Relaxed structures from a DFT study of interstitial Au in GaAl3P4 (P-43m)

They can include metastable forms and reference structures, such as a clean host or a free molecule. Learned potentials proposed many of the starting structures, and made any amorphous part.

A periodic cell (Al18AuGa6P24, charge +3), relaxed in r2SCAN with forces of up to 0.14 eV/Å left:
49
Lattice="-5.4726 -5.4726 5.4726 -5.4726 5.4726 5.4726 -5.4726 0 -10.9453" pbc="T T T"
Al -8.184 -0.002 -8.221
P -9.535 4.063 -6.854
P -6.837 1.334 -6.824
Al -8.084 -2.645 -5.663
Ga -5.378 0.05 -5.503
Al -8.199 2.7 -5.454
Ga -10.971 0.018 -5.442
P -9.921 -3.863 -4.396
P -6.801 -1.314 -4.098
P -9.556 1.345 -4.109
P -12.296 4.086 -4.081
Au -7.987 -3.471 -3.193
Al -2.698 -0.023 -2.751
Al -10.9 2.703 -2.763
Al -11.071 -2.646 -2.699
Al -8.208 0.022 -2.708
Al -5.424 2.657 -2.725
P -9.575 -1.375 -1.362
P -12.269 1.337 -1.404
P -6.817 1.352 -1.351
P -4.051 -1.325 -1.338
P -9.572 4.033 -1.31
P -6.693 -4.02 -1.218
Ga -10.929 0.004 0.025
Ga -5.462 -0.006 0.012
Al -8.174 2.668 0.045
Al -8.213 -2.689 0.075
P -9.522 -4.13 1.378
P -12.235 -1.449 1.359
P -6.827 -1.338 1.392
P -9.55 1.329 1.393
P -4.087 1.341 1.385
P -6.816 4.052 1.395
Al -5.499 -2.75 2.719
Al -8.184 -0.008 2.771
Al -5.444 2.687 2.753
Al -10.788 2.758 2.756
Al -13.375 -0.349 3.029
P -6.847 -4.114 4.077
P -9.529 -1.43 4.088
P -4.168 -1.348 4.096
P -6.833 1.367 4.117
Ga -5.528 5.34 5.353
Al -8.197 -2.783 5.479
Al -8.192 2.728 5.463
Ga -10.817 -0.181 5.554
P -6.903 -1.328 6.819
P -9.574 1.396 6.837
Al -8.237 0.012 8.21

A periodic cell (Al18AuGa6P24, charge +3, atomic moments summing to 1.1 μB), relaxed in r2SCAN with forces of up to 0.19 eV/Å left:
49
Lattice="-5.4726 -5.4726 5.4726 -5.4726 5.4726 5.4726 -5.4726 0 -10.9453" pbc="T T T"
P -6.875 1.354 -6.841
Al -8.177 -2.678 -5.66
Ga -5.361 0.097 -5.589
Al -8.225 2.715 -5.471
P -9.784 -4.119 -4.154
P -6.806 -1.233 -4.124
P -9.593 1.377 -4.115
P -4.103 1.357 -4.082
Au -7.851 -3.188 -3.142
Al -10.957 2.719 -2.769
Al -11.048 -2.691 -2.718
Al -2.714 -0.004 -2.749
Al -8.237 0.066 -2.714
Al -5.472 2.711 -2.725
P -9.58 -1.375 -1.368
P -12.301 1.346 -1.394
P -6.83 1.373 -1.353
P -9.592 4.052 -1.356
P -4.075 -1.337 -1.341
Ga -10.946 0.01 0.008
Ga -5.473 0.002 0.006
Al -8.175 2.718 0.017
Al -8.219 -2.702 0.077
P -12.279 -1.411 1.338
P -1.382 -1.377 1.373
P -6.826 -1.346 1.379
P -9.549 1.346 1.357
P -4.1 1.364 1.351
P -6.834 4.089 1.379
Al -5.48 -2.746 2.713
Al -8.184 0.002 2.747
Al -2.745 0.007 2.707
Al -5.463 2.698 2.725
Al -10.775 2.764 2.724
Al -13.62 -0.202 2.776
P -6.834 -4.101 4.082
P -9.533 -1.407 4.073
P -4.147 -1.336 4.071
P -6.84 1.376 4.102
P -4.075 4.069 4.066
P -12.262 1.341 4.272
Ga -5.549 5.326 5.329
Al -8.196 -2.765 5.469
Ga -5.492 0.012 5.474
Al -8.198 2.717 5.467
Ga -10.796 -0.147 5.556
P -6.868 -1.348 6.812
P -9.564 1.378 6.841
Al -8.211 -0.004 8.195

A periodic cell (Al18AuGa6P24, charge +1), relaxed in r2SCAN:
49
Lattice="-5.4726 -5.4726 5.4726 -5.4726 5.4726 5.4726 -5.4726 0 -10.9453" pbc="T T T"
P -6.841 1.353 -6.862
P -9.546 4.055 -6.868
Ga -5.361 0.068 -5.577
Al -8.201 -2.741 -5.527
Ga -10.932 -0.022 -5.48
Al -8.199 2.706 -5.479
P -9.631 -4.188 -4.177
P -6.741 -1.306 -4.202
P -9.568 1.346 -4.121
P -4.075 1.351 -4.095
P -12.309 4.056 -4.095
Al -10.98 -2.748 -2.759
Au -8.102 -2.772 -2.722
Al -13.653 -0.03 -2.731
Al -8.191 0.023 -2.749
Al -2.712 -0.03 -2.744
Al -10.926 2.704 -2.748
Al -5.455 2.706 -2.731
P -4.066 -1.38 -1.353
P -6.81 1.339 -1.366
P -12.298 1.35 -1.377
P -9.547 4.053 -1.379
P -9.638 -1.33 -1.313
Al -8.172 -2.755 0.045
Ga -5.443 -0.021 0.002
Al -8.172 2.703 -0.005
Ga -10.995 0.053 0.083
P -12.298 -1.416 1.368
P -6.803 -1.382 1.37
P -9.528 1.345 1.38
P -4.079 1.341 1.362
P -6.827 4.046 1.392
Al -5.451 -2.761 2.731
Al -13.653 -0.07 2.739
Al -8.173 -0.032 2.743
Al -2.725 -0.028 2.723
Al -10.854 2.724 2.744
Al -5.45 2.679 2.736
P -6.826 -4.127 4.081
P -9.527 -1.424 4.088
P -4.101 -1.376 4.089
P -6.825 1.339 4.106
P -12.199 1.244 4.204
Ga -5.526 5.354 5.389
Al -8.178 -2.783 5.471
Al -8.189 2.698 5.467
Ga -10.815 -0.141 5.576
P -6.836 -1.381 6.818
P -9.534 1.35 6.861

A periodic cell (Al18AuGa6P24, charge -1), relaxed in r2SCAN with forces of up to 0.14 eV/Å left:
49
Lattice="-5.4726 -5.4726 5.4726 -5.4726 5.4726 5.4726 -5.4726 0 -10.9453" pbc="T T T"
P -6.839 1.421 -6.908
Ga -5.369 0.146 -5.598
Al -8.194 2.727 -5.468
Al -8.241 -2.701 -5.426
P -9.717 -4.257 -4.247
P -6.715 -1.196 -4.239
P -12.296 -1.361 -4.105
P -9.577 1.376 -4.104
Al -10.891 -2.711 -2.76
Al -2.769 -0.008 -2.767
Au -8.205 -2.752 -2.736
Al -5.526 -2.711 -2.719
Al -13.653 -0.01 -2.705
Al -8.205 -0.001 -2.741
Al -10.947 2.737 -2.73
P -4.127 -1.359 -1.368
P -6.842 1.376 -1.369
P -9.553 4.106 -1.399
P -12.356 1.436 -1.342
P -9.697 -1.198 -1.245
Al -8.175 -2.703 -0.046
Ga -5.468 0.01 -0.002
Al -8.229 2.727 -0.007
Ga -11.052 0.143 0.12
P -9.536 -4.036 1.339
P -12.338 -1.367 1.396
P -6.827 -1.355 1.367
P -9.584 1.417 1.43
P -4.089 1.354 1.361
P -6.865 4.04 1.414
Al -10.945 -2.737 2.729
Al -5.476 -2.746 2.737
Al -13.683 0.035 2.734
Al -8.213 -0.01 2.739
Al -2.74 -0.012 2.736
Al -5.474 2.687 2.736
P -6.864 -4.143 4.059
P -9.522 -1.429 4.104
P -4.127 -1.357 4.11
P -6.859 1.357 4.11
P -4.088 4.043 4.062
P -12.174 1.212 4.245
Ga -5.588 5.309 5.354
Al -8.164 -2.766 5.48
Ga -5.483 0.011 5.475
Al -8.261 2.706 5.465
Ga -10.837 -0.165 5.597
P -6.904 4.041 6.844
P -9.558 1.328 6.889

A periodic cell (Al18AuGa6P24, atomic moments summing to 0.5 μB), relaxed in r2SCAN:
49
Lattice="-5.4726 -5.4726 5.4726 -5.4726 5.4726 5.4726 -5.4726 0 -10.9453" pbc="T T T"
Al -8.19 -0.032 -8.217
P -6.823 1.372 -6.884
P -9.54 4.036 -6.875
Ga -5.354 0.088 -5.585
Al -8.206 -2.736 -5.484
Ga -10.933 -0.018 -5.479
Al -8.182 2.703 -5.475
P -9.653 -4.232 -4.208
P -6.718 -1.272 -4.215
P -12.288 -1.383 -4.117
P -9.561 1.348 -4.116
Al -10.922 -2.742 -2.76
Al -2.727 -0.034 -2.755
Au -8.141 -2.77 -2.731
Al -13.643 -0.034 -2.722
Al -8.184 0.004 -2.746
Al -10.923 2.707 -2.742
Al -5.448 2.707 -2.738
P -4.085 -1.381 -1.361
P -6.811 1.345 -1.367
P -12.312 1.376 -1.364
P -9.539 4.065 -1.39
P -9.647 -1.282 -1.283
Al -8.158 -2.743 0.002
Ga -5.44 -0.017 0.001
Al -8.187 2.703 -0.006
Ga -11.009 0.082 0.097
P -9.529 -4.095 1.358
P -12.302 -1.407 1.379
P -6.799 -1.381 1.369
P -4.07 1.335 1.362
P -9.544 1.366 1.4
P -6.831 4.031 1.402
Al -5.449 -2.769 2.734
Al -13.653 -0.037 2.735
Al -8.18 -0.034 2.739
Al -10.913 2.726 2.75
Al -5.448 2.67 2.736
P -6.831 -4.15 4.071
P -9.511 -1.44 4.096
P -4.1 -1.379 4.097
P -6.828 1.335 4.106
P -12.175 1.219 4.216
Ga -5.541 5.321 5.373
Al -8.157 -2.788 5.475
Al -8.212 2.689 5.464
Ga -10.816 -0.166 5.582
P -6.857 4.036 6.845
P -9.536 1.325 6.872

A periodic cell (Al18AuGa6P24, charge +2, atomic moments summing to 0.6 μB), relaxed in r2SCAN with forces of up to 0.10 eV/Å left:
49
Lattice="-5.4726 -5.4726 5.4726 -5.4726 5.4726 5.4726 -5.4726 0 -10.9453" pbc="T T T"
Al -8.191 -0.022 -8.219
P -6.832 1.351 -6.856
P -9.539 4.057 -6.868
Ga -5.356 0.064 -5.574
Al -8.208 -2.757 -5.537
Al -8.193 2.701 -5.479
P -9.634 -4.19 -4.181
P -6.752 -1.3 -4.189
P -9.57 1.352 -4.124
P -12.319 4.058 -4.094
Al -10.983 -2.757 -2.759
Al -10.926 2.701 -2.751
Au -8.129 -2.781 -2.729
Al -13.655 -0.028 -2.732
Al -8.187 0.038 -2.743
Al -2.712 -0.029 -2.745
Al -5.449 2.701 -2.729
P -4.071 -1.371 -1.357
P -6.806 1.349 -1.36
P -12.298 1.354 -1.381
P -9.553 4.052 -1.378
P -9.625 -1.318 -1.312
Ga -5.435 -0.017 0.005
Al -8.175 2.703 -0.005
Al -8.161 -2.762 0.056
Ga -11.003 0.056 0.082
P -9.545 -4.12 1.378
P -12.29 -1.418 1.366
P -6.796 -1.369 1.372
P -4.076 1.348 1.363
P -9.536 1.352 1.374
P -6.831 4.052 1.392
Al -5.45 -2.767 2.733
Al -13.654 -0.097 2.735
Al -8.179 -0.024 2.736
Al -5.449 2.676 2.736
Al -10.855 2.712 2.753
P -6.819 -4.125 4.089
P -9.519 -1.42 4.086
P -4.102 -1.368 4.091
P -6.823 1.344 4.106
P -12.197 1.256 4.195
Ga -5.539 5.325 5.379
Al -8.171 -2.784 5.477
Ga -5.464 -0.021 5.461
Al -8.194 2.695 5.462
Ga -10.807 -0.163 5.579
P -6.83 -1.372 6.824
P -9.544 1.352 6.853

A periodic cell (Al18AuGa6P24, charge +1), relaxed in r2SCAN with forces of up to 0.11 eV/Å left:
49
Lattice="-5.4726 -5.4726 5.4726 -5.4726 5.4726 5.4726 -5.4726 0 -10.9453" pbc="T T T"
P -6.843 1.348 -6.842
Al -8.209 -2.679 -5.476
Ga -5.468 -0.003 -5.47
Al -8.205 2.687 -5.477
P -6.825 -1.366 -4.101
P -9.572 1.351 -4.11
P -9.659 -4.031 -4.038
Al -10.879 2.802 -2.809
Al -11.017 -2.663 -2.665
Al -5.464 -2.728 -2.733
Al -8.191 0.001 -2.744
Al -2.737 -0.013 -2.744
Al -5.395 2.657 -2.662
P -6.823 -4.089 -1.366
P -9.545 -1.371 -1.374
P -4.098 -1.369 -1.374
P -6.842 1.348 -1.353
P -12.238 1.431 -1.438
P -9.57 4.108 -1.364
Al -8.195 -2.741 0.006
Au -13.684 -0.006 0.014
Ga -10.841 0.01 0.009
Ga -5.471 -0.025 -0.003
Ga -0.099 0.015 -0.015
Al -8.2 2.738 -0.01
P -4.1 1.35 1.347
P -6.849 4.113 1.348
P -9.558 -4.121 1.354
P -12.226 -1.438 1.437
P -6.844 -1.369 1.367
P -1.394 -1.373 1.364
P -9.551 1.393 1.389
Al -5.481 -2.728 2.729
Al -8.206 -0.012 2.735
Al -2.75 0 2.733
Al -5.545 2.659 2.66
Al -13.67 0.012 2.788
P -4.18 4.042 4.024
P -6.867 -4.081 4.078
P -9.565 -1.358 4.118
P -4.116 -1.365 4.091
P -6.857 1.352 4.111
Al -8.215 -2.734 5.477
Ga -10.944 0.002 5.469
Ga -5.472 -0.001 5.461
Al -8.22 2.731 5.46
P -6.846 -1.36 6.826
P -9.595 1.386 6.832
Al -8.222 0.013 8.149

A periodic cell (Al18AuGa6P24, charge +1), relaxed in r2SCAN with forces of up to 0.27 eV/Å left:
49
Lattice="-5.4726 -5.4726 5.4726 -5.4726 5.4726 5.4726 -5.4726 0 -10.9453" pbc="T T T"
P -6.83 -1.366 -9.541
Al -8.199 -0.014 -8.179
P -9.574 -1.366 -6.823
P -6.862 1.377 -6.832
Al -8.229 -2.747 -5.471
Ga -5.531 -0.035 -5.491
Al -8.223 2.741 -5.464
Ga -10.931 -0.011 -5.449
Ga -10.949 5.454 -5.449
P -9.604 -4.092 -4.105
P -6.872 -1.381 -4.107
P -12.314 -1.348 -4.088
P -4.217 1.312 -4.081
P -9.579 1.375 -4.088
Al -2.683 0.091 -2.808
Al -10.971 -2.739 -2.735
Al -13.688 0.012 -2.728
Al -8.222 -0.007 -2.736
Al -10.948 2.73 -2.716
P -3.89 -1.41 -1.501
P -15.05 -1.355 -1.355
P -9.611 -1.367 -1.377
P -12.332 1.381 -1.367
P -6.879 1.446 -1.404
P -9.589 4.115 -1.365
Au -5.977 -1.958 -0.419
Ga -5.31 0.358 -0.105
Al -8.41 -2.789 0.041
Ga -10.975 -0.004 -0.029
Al -8.221 2.783 0.01
P -9.568 1.347 1.319
P -12.336 -1.343 1.36
P -4.041 1.445 1.432
P -6.828 4.117 1.373
P -7.07 -1.53 1.624
Al -10.923 2.709 2.6
Al -10.966 -2.678 2.72
Al -13.739 -0.001 2.698
Al -5.48 -2.779 2.829
Al -8.259 0.076 2.791
Al -5.482 2.772 2.776
P -9.584 -1.358 4.118
P -12.345 1.318 4.1
P -6.813 1.36 4.124
P -6.843 -4.127 4.156
Al -8.177 -2.69 5.474
Ga -10.937 -0.016 5.484
Al -8.138 2.718 5.496
P -9.584 1.388 6.846

A periodic cell (Al18AuGa6P24, atomic moments summing to 0.4 μB), relaxed in r2SCAN with forces of up to 0.23 eV/Å left:
49
Lattice="-5.4726 -5.4726 5.4726 -5.4726 5.4726 5.4726 -5.4726 0 -10.9453" pbc="T T T"
Al -8.179 0.009 -8.229
P -9.507 -1.386 -6.862
P -6.82 1.386 -6.863
Al -8.153 -2.741 -5.49
Ga -10.843 -0.028 -5.477
Ga -5.483 0.014 -5.489
Al -8.171 2.751 -5.484
P -9.529 -4.084 -4.115
P -12.249 -1.352 -4.121
P -6.815 -1.364 -4.115
P -9.524 1.377 -4.113
P -4.114 1.356 -4.118
P -12.273 4.106 -4.105
Al -10.908 -2.738 -2.759
Al -2.637 0.074 -2.8
Al -13.616 0.004 -2.746
Al -8.172 0.005 -2.747
Al -10.899 2.748 -2.749
P -3.761 -1.618 -1.682
P -6.881 1.509 -1.462
P -9.534 -1.379 -1.406
P -12.258 1.377 -1.391
P -9.582 4.17 -1.397
P -14.991 -1.307 -1.336
Ga -10.912 -0.028 -0.059
Al -8.237 -2.796 -0.042
Ga -16.373 0.005 0.035
Al -8.226 2.826 -0.04
Au -5.117 -1.428 0.171
Ga -6.09 0.798 0.608
P -12.273 -1.352 1.338
P -9.551 1.35 1.258
P -6.775 4.142 1.326
P -3.994 1.519 1.429
P -7.017 -1.561 1.554
Al -10.894 2.688 2.633
Al -10.879 -2.675 2.708
Al -13.642 0.011 2.708
Al -8.163 0.127 2.722
Al -5.41 -2.795 2.782
Al -5.408 2.827 2.777
P -6.792 -4.119 4.144
P -9.512 -1.309 4.064
P -6.693 1.336 4.105
P -12.27 1.381 4.062
Al -8.152 -2.673 5.431
Ga -10.895 0.019 5.432
Al -8.058 2.676 5.436
P -9.507 1.359 6.816

A periodic cell (Al18AuGa6P24, atomic moments summing to 0.5 μB), relaxed in r2SCAN with forces of up to 0.12 eV/Å left:
49
Lattice="-5.4726 -5.4726 5.4726 -5.4726 5.4726 5.4726 -5.4726 0 -10.9453" pbc="T T T"
Au -5.39 0.124 -9.579
P -6.855 1.419 -6.847
Al -8.139 -2.637 -5.529
Ga -5.47 0.055 -5.502
Al -8.217 2.772 -5.455
P -12.297 -1.365 -4.114
P -6.807 -1.297 -4.118
P -9.585 1.393 -4.114
P -9.255 -3.75 -3.828
Al -5.478 -2.707 -2.754
Al -2.786 0.044 -2.849
Al -10.918 -2.612 -2.652
Al -8.208 0.041 -2.748
Al -10.928 2.691 -2.679
P -4.11 -1.324 -1.437
P -6.838 1.408 -1.392
P -9.563 4.132 -1.365
P -6.762 -4.07 -1.304
P -9.563 -1.256 -1.304
P -12.307 1.35 -1.326
Ga -5.478 0.009 -0.065
Al -8.19 -2.69 -0.021
Al -8.2 2.756 -0.003
Ga -10.935 0.044 0.072
P -9.598 -4.04 1.3
P -6.815 -1.334 1.332
P -4.077 1.337 1.277
P -6.818 4.125 1.34
P -12.325 -1.332 1.393
P -9.557 1.408 1.394
Al -5.437 2.682 2.633
Al -10.938 -2.706 2.724
Al -5.429 -2.701 2.661
Al -8.188 0 2.717
Al -2.791 0.039 2.762
Al -13.594 0.057 2.822
P -6.905 -4.02 3.932
P -9.554 -1.356 4.09
P -4.127 -1.349 4.103
P -6.796 1.351 4.055
Ga -6.121 4.821 4.626
Al -8.203 2.745 5.33
Al -8.182 -2.729 5.441
Ga -10.887 0.013 5.485
Ga -5.477 0.001 5.477
P -9.518 1.4 6.797
P -7.029 3.919 7.004
Al -8.172 0.037 8.168
P -9.494 -1.45 9.423

A periodic cell (Al18AuGa6P24, charge -1), relaxed in r2SCAN:
49
Lattice="-5.4726 -5.4726 5.4726 -5.4726 5.4726 5.4726 -5.4726 0 -10.9453" pbc="T T T"
P -6.869 1.338 -6.821
Al -8.169 -2.792 -5.514
Ga -5.506 -0.016 -5.467
Al -8.238 2.778 -5.533
P -9.58 -4.12 -4.151
P -6.88 -1.376 -4.119
P -4.128 1.366 -4.14
P -9.526 1.473 -4.092
Al -5.501 -2.738 -2.774
Al -8.253 0.011 -2.782
Al -2.768 -0.019 -2.79
Al -5.499 2.72 -2.775
Al -10.958 -2.826 -2.725
Al -10.968 2.77 -2.736
P -9.59 -1.393 -1.42
P -4.172 -1.338 -1.414
P -6.886 1.369 -1.408
P -9.603 4.135 -1.369
P -12.256 1.331 -1.339
Al -8.234 -2.75 -0.047
Ga -10.925 -0.041 -0.011
Ga -5.551 -0.012 -0.039
Al -8.247 2.735 -0.036
P -12.321 -1.378 1.336
P -6.897 -1.379 1.331
P -1.35 -1.326 1.279
P -4.191 1.333 1.327
P -9.593 1.36 1.342
P -6.872 4.095 1.309
Al -5.499 -2.796 2.613
Al -2.696 0.059 2.627
Al -13.707 -0.017 2.692
Al -8.224 0.009 2.715
Al -5.473 2.776 2.694
P -3.821 -1.635 3.746
P -6.869 -4.123 4.027
P -9.593 -1.394 4.047
P -12.348 1.36 4.044
P -6.903 1.468 3.987
Au -5.438 -1.186 5.311
Al -8.288 -2.831 5.413
Ga -11.002 -0.047 5.378
Al -8.27 2.769 5.418
Ga -6.345 0.951 6.28
P -9.668 1.33 6.698
P -7.038 -1.614 6.964
Al -8.169 0.14 8.098
P -9.547 -1.309 9.479
Ga -10.934 0.01 10.858

A periodic cell (Al18AuGa6P24, charge +1), relaxed in r2SCAN with forces of up to 0.18 eV/Å left:
49
Lattice="-5.4726 -5.4726 5.4726 -5.4726 5.4726 5.4726 -5.4726 0 -10.9453" pbc="T T T"
P -6.871 1.388 -6.829
Al -8.121 -2.787 -5.517
Ga -5.503 0.013 -5.479
Al -8.225 2.799 -5.51
P -9.604 -4.079 -4.137
P -6.876 -1.351 -4.131
P -9.571 1.482 -4.062
Al -5.503 -2.723 -2.772
Al -8.237 0.006 -2.758
Al -2.799 0.014 -2.796
Al -5.519 2.736 -2.781
Al -10.969 -2.734 -2.696
Al -10.984 2.818 -2.711
P -6.864 -4.087 -1.409
P -9.574 -1.37 -1.396
P -4.171 -1.317 -1.409
P -12.255 1.326 -1.387
P -6.891 1.393 -1.403
P -9.604 4.153 -1.375
Al -8.225 -2.738 -0.031
Ga -10.923 -0.03 -0.016
Ga -5.545 0.018 -0.039
Ga -0.037 0.001 -0.03
Al -8.253 2.752 -0.029
P -9.617 -4.076 1.33
P -6.882 -1.353 1.338
P -12.339 -1.341 1.343
P -1.403 -1.336 1.338
P -9.599 1.38 1.344
P -4.19 1.387 1.336
P -6.886 4.129 1.323
Al -5.491 -2.795 2.566
Al -13.702 0.021 2.717
Al -8.247 0.006 2.707
Al -2.722 0.129 2.654
Al -5.509 2.801 2.69
P -3.777 -1.634 3.713
P -9.614 -1.376 4.038
P -6.945 1.483 4.048
P -6.885 -4.095 4.059
Au -5.488 -1.922 5.252
Al -8.322 -2.74 5.437
Ga -10.994 -0.035 5.38
Al -8.302 2.824 5.445
Ga -5.757 0.429 5.705
P -9.623 1.322 6.707
P -7.055 -1.406 6.997
Al -8.323 0.134 8.252
P -9.618 -1.336 9.551

A periodic cell (Al18AuGa6P24, charge +2, atomic moments summing to 0.5 μB), relaxed in r2SCAN with forces of up to 0.12 eV/Å left:
49
Lattice="-5.4726 -5.4726 5.4726 -5.4726 5.4726 5.4726 -5.4726 0 -10.9453" pbc="T T T"
Au -5.696 0.468 -9.031
P -6.864 1.385 -6.834
Al -8.108 -2.621 -5.586
Ga -5.431 0.021 -5.488
Al -8.237 2.771 -5.453
P -6.798 -1.331 -4.134
P -9.574 1.363 -4.139
P -9.211 -3.788 -3.862
Al -8.175 0.028 -2.782
Al -2.771 0.002 -2.85
Al -10.988 -2.534 -2.669
Al -10.913 2.677 -2.73
P -4.116 -1.337 -1.451
P -12.301 1.343 -1.377
P -6.83 1.385 -1.412
P -9.563 4.111 -1.401
P -9.509 -1.307 -1.348
Ga -5.489 -0.007 -0.066
Al -8.163 -2.735 -0.02
Ga -10.928 0.022 0.021
Al -8.19 2.731 -0.034
P -9.573 -4.063 1.31
P -12.297 -1.361 1.342
P -6.825 -1.352 1.331
P -9.553 1.38 1.346
P -4.111 1.354 1.283
P -6.831 4.11 1.32
Al -5.483 2.698 2.631
Al -10.927 -2.73 2.713
Al -5.456 -2.725 2.657
Al -8.197 -0.004 2.695
Al -2.861 0.017 2.727
Al -10.93 2.738 2.69
Al -13.544 -0.013 2.812
P -6.893 -4.078 3.977
P -6.825 1.37 4.045
P -9.549 -1.369 4.063
P -4.148 -1.373 4.091
P -12.225 1.391 4.133
Ga -5.73 5.191 5.031
Al -8.287 2.693 5.31
Al -8.21 -2.739 5.433
Ga -5.487 0.026 5.443
Ga -10.894 -0.026 5.455
P -6.855 -1.341 6.788
P -9.556 1.38 6.801
P -6.965 3.959 6.873
Al -8.188 0.041 8.151
P -9.533 -1.427 9.457

A periodic cell (Al18AuGa6P24, charge +2, atomic moments summing to 0.5 μB), relaxed in r2SCAN with forces of up to 0.25 eV/Å left:
49
Lattice="-5.4726 -5.4726 5.4726 -5.4726 5.4726 5.4726 -5.4726 0 -10.9453" pbc="T T T"
P -6.881 1.394 -6.896
Ga -5.727 -0.122 -5.585
Al -8.23 -2.75 -5.509
Al -8.228 2.745 -5.505
P -9.582 -4.1 -4.13
P -12.288 -1.359 -4.098
P -6.908 -1.392 -4.065
P -9.58 1.394 -4.142
P -4.302 1.203 -3.772
Al -10.923 -2.734 -2.754
Al -5.394 -2.653 -2.801
Al -8.233 0.084 -2.754
Al -10.997 2.723 -2.82
Al -13.652 -0.008 -2.726
Al -2.668 -0.059 -2.609
P -9.58 -1.305 -1.409
P -12.296 1.388 -1.373
P -9.569 4.037 -1.404
P -4.101 -1.399 -1.31
P -6.848 1.37 -1.343
Au -8.768 -4.732 -0.333
Al -7.926 -2.418 -0.224
Ga -10.93 0.045 -0.007
Ga -5.422 0.051 0.007
Al -8.189 2.721 0.033
P -12.288 -1.38 1.308
P -1.381 -1.342 1.349
P -6.778 -1.315 1.411
P -9.562 1.369 1.378
P -4.088 1.409 1.36
P -6.828 4.114 1.379
Al -13.658 -0.012 2.591
Al -5.434 -2.748 2.744
Al -2.765 0.004 2.7
Al -5.455 2.741 2.748
Al -11.031 -2.629 2.829
Al -8.192 0.032 2.759
P -12.157 1.316 4.029
P -6.807 -4.081 4.12
P -9.526 -1.369 4.108
P -4.092 -1.359 4.094
P -6.82 1.377 4.111
Al -8.169 -2.729 5.487
Ga -10.843 -0.029 5.527
Ga -5.465 -0.01 5.461
Al -8.182 2.709 5.492
P -9.536 1.369 6.868
P -9.567 -1.351 9.568
Ga -10.938 -0.008 10.931

A periodic cell (Al18AuGa6P24, charge +1), relaxed in r2SCAN with forces of up to 0.19 eV/Å left:
49
Lattice="-5.4726 -5.4726 5.4726 -5.4726 5.4726 5.4726 -5.4726 0 -10.9453" pbc="T T T"
P -6.817 -1.358 -9.546
Au -5.072 0.464 -7.455
P -7.077 1.588 -6.973
P -9.566 -1.359 -6.845
Al -8.174 -2.699 -5.497
Al -8.244 2.808 -5.373
Ga -5.323 -0.183 -5.121
P -9.548 -4.081 -4.137
P -9.574 1.351 -4.103
P -6.872 -1.428 -4.001
Al -10.997 -2.558 -2.802
Al -13.679 0.019 -2.717
Al -8.221 0.029 -2.696
Al -2.685 -0.006 -2.66
Al -10.938 2.683 -2.73
Al -5.457 2.741 -2.676
P -9.568 -1.359 -1.356
P -9.413 3.908 -1.36
P -15.034 -1.355 -1.349
P -4.079 -1.376 -1.339
P -12.303 1.362 -1.34
P -6.823 1.354 -1.345
Al -8.206 -2.74 0.013
Ga -10.903 0.02 0.008
Ga -5.471 -0.024 0.003
Al -8.081 2.677 0.136
P -4.139 1.381 1.334
P -12.24 -1.375 1.372
P -6.843 -1.373 1.381
P -9.554 1.361 1.409
P -6.789 4.134 1.426
P -9.511 -4.087 1.473
Al -5.469 -2.73 2.745
Al -13.533 -0.015 2.738
Al -2.802 0.022 2.689
Al -8.188 -0.007 2.764
Al -10.905 2.701 2.805
Al -5.44 2.742 2.76
P -6.823 -4.079 4.136
P -9.564 -1.357 4.126
P -6.831 1.395 4.098
P -12.283 1.36 4.16
Ga -5.462 0.032 5.428
Al -8.214 -2.729 5.48
Ga -10.901 0.004 5.513
Al -8.184 2.735 5.5
P -6.87 -1.28 6.774
P -9.56 1.389 6.871
Ga -10.942 0.003 10.93

A periodic cell (Al18AuGa6P24, charge +1), relaxed in r2SCAN:
49
Lattice="-5.4726 -5.4726 5.4726 -5.4726 5.4726 5.4726 -5.4726 0 -10.9453" pbc="T T T"
P -6.884 1.366 -6.879
Au -2.894 0.056 -5.614
Al -8.238 -2.77 -5.499
Ga -5.613 -0.021 -5.499
Al -8.245 2.71 -5.485
P -9.605 -4.118 -4.122
P -6.891 -1.399 -4.115
P -9.599 1.319 -4.138
P -4.184 1.421 -4.011
Al -10.964 -2.756 -2.755
Al -11.057 2.626 -2.842
Al -8.245 -0.023 -2.746
Al -2.741 -0.002 -2.685
Al -5.565 2.784 -2.674
P -9.684 3.96 -1.466
P -9.6 -1.395 -1.384
P -4.117 -1.39 -1.378
P -12.349 1.322 -1.376
P -6.861 1.321 -1.378
Al -8.212 -2.688 0.004
Ga -10.959 -0.025 -0.022
Ga -5.477 -0.022 -0.006
Al -8.234 2.655 -0.022
P -12.333 -1.395 1.336
P -6.832 -1.38 1.372
P -9.589 1.326 1.358
P -4.113 1.342 1.352
P -6.817 4.06 1.39
Al -5.476 -2.758 2.731
Al -13.7 -0.024 2.651
Al -8.21 -0.023 2.728
Al -2.761 -0.032 2.715
Al -10.9 2.78 2.651
Al -5.459 2.664 2.764
P -12.226 1.402 4.037
P -6.833 -4.115 4.105
P -9.563 -1.4 4.092
P -4.113 -1.395 4.086
P -6.86 1.33 4.105
P -4.125 4.077 4.096
Al -8.226 2.71 5.448
Al -8.212 -2.769 5.47
Ga -5.492 -0.053 5.452
Ga -10.854 -0.011 5.469
Ga -5.484 5.443 5.461
P -6.861 -1.397 6.832
P -6.878 4.087 6.804
P -9.562 1.361 6.854
Al -8.227 -0.045 8.203
